## Ag2Al2LaMg (P-3m1)
r²SCAN results
3p orbital population per Al atom (occupied states): 2.7
occupied Al 3p band center relative to the Fermi level: -2.20 eV

## Zr5Pb3P (P63/mcm)
r²SCAN results
4d orbital population per Zr atom (occupied states): 3.1
occupied Zr 4d band center relative to the Fermi level: -1.92 eV
6s orbital population per Pb atom (occupied states): 1.4
occupied Pb 6s band center relative to the Fermi level: -9.24 eV
6p orbital population per Pb atom (occupied states): 2.9
occupied Pb 6p band center relative to the Fermi level: -2.61 eV

## CoSn3V12 (Pmmm)
r²SCAN results
3d orbital population per V atom (occupied states): 4.0
occupied V 3d band center relative to the Fermi level: -1.56 eV
3d orbital population per Co atom (occupied states): 7.7
occupied Co 3d band center relative to the Fermi level: -2.40 eV
5s orbital population per Sn atom (occupied states): 1.3
occupied Sn 5s band center relative to the Fermi level: -8.66 eV

## Fe3HfTi2 (P4/mmm)
r²SCAN results
5d orbital population per Hf atom (occupied states): 3.2
occupied Hf 5d band center relative to the Fermi level: -2.76 eV
3d orbital population per Ti atom (occupied states): 2.9
occupied Ti 3d band center relative to the Fermi level: -2.21 eV
3d orbital population per Fe atom (occupied states): 7.0
occupied Fe 3d band center relative to the Fermi level: -1.88 eV

## RhSi3Y3 (Pnma)
r²SCAN results
4d orbital population per Y atom (occupied states): 2.1
occupied Y 4d band center relative to the Fermi level: -2.31 eV
4d orbital population per Rh atom (occupied states): 8.4
occupied Rh 4d band center relative to the Fermi level: -2.62 eV
3p orbital population per Si atom (occupied states): 2.9
occupied Si 3p band center relative to the Fermi level: -2.86 eV

## Ba2O4Pd (I4/mmm)
r²SCAN results
5p orbital population per Ba atom (occupied states): 5.9
occupied Ba 5p band center relative to the Fermi level: -10.77 eV
4d orbital population per Pd atom (occupied states): 7.9
occupied Pd 4d band center relative to the Fermi level: -3.69 eV
2p orbital population per O atom (occupied states): 5.1
occupied O 2p band center relative to the Fermi level: -2.01 eV

## Ga4RuY (P21/m)
r²SCAN results
4p orbital population per Ga atom (occupied states): 2.0
occupied Ga 4p band center relative to the Fermi level: -3.44 eV

## CoCs2F6Tl (Immm)
r²SCAN+U results
5p orbital population per Cs atom (occupied states): 5.9
normalized first moment of the occupied Cs 5p projected density of states about the VBM: -6.43 eV
6s orbital population per Tl atom (occupied states): 1.8
normalized first moment of the occupied Tl 6s projected density of states about the VBM: -2.24 eV
6p orbital population per Tl atom (occupied states): 0.4
normalized first moment of the occupied Tl 6p projected density of states about the VBM: -4.35 eV

## Fe2NiPt8 (C2/m)
r²SCAN results
3d orbital population per Fe atom (occupied states): 6.4
occupied Fe 3d band center relative to the Fermi level: -3.88 eV
3d orbital population per Ni atom (occupied states): 8.7
occupied Ni 3d band center relative to the Fermi level: -1.95 eV
5d orbital population per Pt atom (occupied states): 9.0
occupied Pt 5d band center relative to the Fermi level: -3.55 eV

## ClGaHgSe (P3m1)
r²SCAN+rVV10 results
5d orbital population per Hg atom (occupied states): 10
normalized first moment of the occupied Hg 5d projected density of states about the VBM: -4.81 eV
4s orbital population per Ga atom (occupied states): 1.0
normalized first moment of the occupied Ga 4s projected density of states about the VBM: -8.30 eV
4p orbital population per Ga atom (occupied states): 1.7
4p orbital population per Se atom (occupied states): 4.4

## GeNi8Sn2 (Immm)
r²SCAN results
3d orbital population per Ni atom (occupied states): 8.9
occupied Ni 3d band center relative to the Fermi level: -1.79 eV
5s orbital population per Sn atom (occupied states): 1.4
occupied Sn 5s band center relative to the Fermi level: -8.73 eV
5p orbital population per Sn atom (occupied states): 3.1
occupied Sn 5p band center relative to the Fermi level: -4.24 eV

## Zr9Mo4Ni (P63/mmc)
r²SCAN results
4d orbital population per Zr atom (occupied states): 3.0
occupied Zr 4d band center relative to the Fermi level: -1.59 eV
4d orbital population per Mo atom (occupied states): 5.3
occupied Mo 4d band center relative to the Fermi level: -2.04 eV
3d orbital population per Ni atom (occupied states): 8.8
occupied Ni 3d band center relative to the Fermi level: -2.55 eV

## GeMnRh2 (P4/mmm)
r²SCAN results
4p orbital population per Ge atom (occupied states): 2.8
occupied Ge 4p band center relative to the Fermi level: -4.80 eV

## Cl7Cs2Pb2Rb (I4/mmm)
r²SCAN+rVV10 results
5p orbital population per Cs atom (occupied states): 6.0
normalized first moment of the occupied Cs 5p projected density of states about the VBM: -7.88 eV
4p orbital population per Rb atom (occupied states): 6.0
normalized first moment of the occupied Rb 4p projected density of states about the VBM: -10.76 eV
6s orbital population per Pb atom (occupied states): 1.9
normalized first moment of the occupied Pb 6s projected density of states about the VBM: -6.53 eV

## La6P2S3Si (C2/m)
r²SCAN+rVV10 results
5d orbital population per La atom (occupied states): 2.0
4f orbital population per La atom (occupied states): 0.2
occupied La 4f band center relative to the Fermi level: -2.26 eV
3p orbital population per Si atom (occupied states): 3.0
occupied Si 3p band center relative to the Fermi level: -1.21 eV
3p orbital population per P atom (occupied states): 3.8

## Na2FeSn(PO4)3 (C2)
r²SCAN+U results
3d orbital population per Fe atom (occupied states): 5.6
normalized first moment of the occupied Fe 3d projected density of states about the VBM: -5.74 eV
5s orbital population per Sn atom (occupied states): 0.6
normalized first moment of the occupied Sn 5s projected density of states about the VBM: -8.51 eV
5p orbital population per Sn atom (occupied states): 0.9
normalized first moment of the occupied Sn 5p projected density of states about the VBM: -5.94 eV